Computed values

When a Ga atom (bonded to 5 O; to 4 O without the defect; 3.01 Å from the defect) at an O vacancy holding two H (charge 0; as two H on metals; the missing O was bonded to 3 Ga; nearest metals Ga at 1.9 Å, Ga at 2.3 Å, Ga at 2.7 Å, Ga at 3.0 Å and Ga at 3.3 Å) in amorphous In-Ga mixed oxide with a molar In-to-Ga ratio of 1:2 is calculated with r2SCAN (remark: not checked against measurements; a learned potential made the glass; includes a lasting rearrangement of the glass; with the core hole its sign may differ), the initial-state Ga 1s binding-energy shift (relative to its element's mean in the defect-free film) is -0.01 eV and the initial-state Ga 1s binding-energy shift (relative to the same atom without the defect) is -0.15 eV.
When single layer PbSnTe2 of SnS type (upper: Sn and Te, lower: Pb and Te) (without the polar distortion, lattice held at that of the polar form) is calculated with r2SCAN+rVV10 (remark: not checked against measurements), the energy relative to the polar form is 6.27 meV per 4-atom cell.
We ran rev-vdW-DF2 on CH3OH(a) → CH2OH(a) + H(a) on the Mo(110) surface with a preadsorbed chlorine density of 8.9 atoms/nm² (surface cell area 1.12 nm²) (remark: the layer rearranges into a higher form than its reference, and a lower one may exist) and found that its C-H distance in the transition state (breaking bond) is 1.69 Å, its magnitude of the transition state's imaginary frequency (rigid slab) is 673 cm-1, its net Bader charge on the adsorbate in the transition state is -0.33 e and its zero-point correction to the forward barrier is -0.13 eV.
When GaN(10-10) (initially clean) + 3.0 HBr(ads) per nm² (0.99 nm² surface cell) is calculated with r2SCAN+rVV10, the mean Bader charge before the modification (surface N bonded to 1 H of the added atoms) is -1.59 e, the mean Bader charge after the modification (surface N bonded to 1 H of the added atoms) is -1.50 e, the mean length of the intact back bonds to Ga before the modification (surface N bonded to 1 H of the added atoms) is 1.858 Å and the mean length of the intact back bonds to Ga after the modification (surface N bonded to 1 H of the added atoms) is 1.938 Å.
When hexafluoroacetylacetone (enol) adsorbed on hydroxylated monoclinic HfO2(001), with 7.6 bridging OH per nm² (non-dissociative adsorption, θ = 0.95 nm⁻²) is calculated with rev-vdW-DF2//r2SCAN+rVV10 (remark: not checked against measurements; at best metastable, as a reacted form is lower in r2SCAN+rVV10), the adsorption energy (negative if bound) is -0.68 eV.
We ran LDA on (Bi, Sc) co-substituted perovskite CaTiO3 (4 Bi on Ca sites and 4 Sc on Ti sites per 8 formula units) (SQS (one configuration), zero-stress relaxation, monoclinic Cc, pseudocubic a ≤ b ≤ c, single domain at 0 K, constant strain (clamped)) (remark: the same calculation in r2SCAN+rVV10 missed its lab check; the perovskite cell's tilts and polarity may come from its cation order; the cell is polar, so this may be a frozen ferroelectric's response; r2SCAN+rVV10 overestimates undoped CaTiO3's permittivity) and found that its permittivity between fields of ±1 MV/cm (along c) is 57.0, its polarization induced by 1 MV/cm (along c, in the stiffer sense) is 4.80 μC/cm², its energy density stored at 1 MV/cm (along c, in the stiffer sense) is 2.39 J/cm³, its polarization induced by 1 MV/cm (along c, in the softer sense) is 5.11 μC/cm² and its energy density stored at 1 MV/cm (along c, in the softer sense) is 2.59 J/cm³.
When an extra Mo atom in amorphous Al2SiO5 (charge +2, mean over cells) is calculated with r2SCAN (remark: a learned potential made the glass), the Bader charge of Mo (at the transition state of migration) is 1.40 e, the net spin moment (at the transition state of migration) is 4 μB, the distance from Mo to its nearest atom (at the transition state of migration) is 2.08 Å and the strain energy of the glass (at the transition state of migration) is 3.68 eV.
When the band of the symmetric Ge-H stretch of GeH3 bonded to Si (2 modes per cell) at the reacting site after the step Ge2H6(g) → GeH3* + GeH3* (at two neighbouring top atoms (bare Si and bare Si)) on otherwise H-passivated (111) surface of Si (cell area 1.2 nm²) is calculated with PBEsol (remark: not checked against measurements; the product may have lower forms), the infrared intensity (per cell, field normal to the surface) is 45 km/mol.
When an O atom (bonded to 2 In and 1 Ga; 3.51 Å from the defect) at an O vacancy holding two H (charge 0; as two H on metals; the missing O was bonded to 3 In; nearest metals In at 1.9 Å, In at 2.1 Å, In at 2.3 Å, In at 3.1 Å and Ga at 3.4 Å) in a-InGaZnO (In:Ga:Zn = 2:1:1) is calculated with r2SCAN (remark: such values missed their lab check; a learned potential made the glass), the quadrupole coupling C_Q of ¹⁷O is 5.61 MHz and the field-gradient asymmetry η is 0.28.
When a hexagonal wurtzite Ga0.67Sc0.33N(0001) slab between the N-terminated (111) surfaces of two ZrN electrodes shorted together (film thickness 8 cation layers, ordered zigzag chains of the minor cation, B1-ZrN constrained to the film's in-plane lattice, abrupt junctions, one domain, polarization away from the junction considered) is calculated with r2SCAN+rVV10 (remark: not checked against measurements; an electrode reconstructed), the areal density of contacts from the film's Sc to the electrode's Zr is 7.0 per nm², the shortest length of contacts from the film's Sc to the electrode's Zr is 3.42 Å and the mean length of contacts from the film's Sc to the electrode's Zr is 3.42 Å.
We ran HSE06 on N on O's site next to Sn on In's site in InGaZnO4 (space group P2/m) (with its cations ordered, on the In site with 6 O neighbours at a mean 2.19 Å and the O site with 1 Ga + 3 In neighbours at a mean 2.15 Å, net spin 1 μB at charge +3 and 2 μB at charge +2, in a metastable form at charge +2) (remark: it has rearranged away from the named sites; one charge is never the lowest (negative U); the pair isn't bound at some charges) and found that its transition level above valence band (+3/+2) is 2.72 eV and its transition level below conduction band (+3/+2) is 0.30 eV.
We ran r2SCAN+rVV10//rev-vdW-DF2 on Ta(CH3)2(NH)Cl/ε-TaN(10-11) (N-terminated surface) (remark: the same calculation in rev-vdW-DF2 missed its lab check; some starts fell apart, so it may be short-lived) and found that its formation energy (against Ta(s), CH4(g), HCl(g), NH3(g) and H2(g)) is -3.93 eV.